DFT results

* bixbyite diindium trioxide (#206), substitutional nitrogen on the oxygen site (N_O), charge state +2, total spin 1/2, approximate point group C1: PBEsol on HSE06 geometries net unpaired spin on all indium atoms combined 0.02 electrons, net unpaired spin on all nitrogen atoms combined 0.57 electrons, net unpaired spin on all oxygen atoms combined 0.40 electrons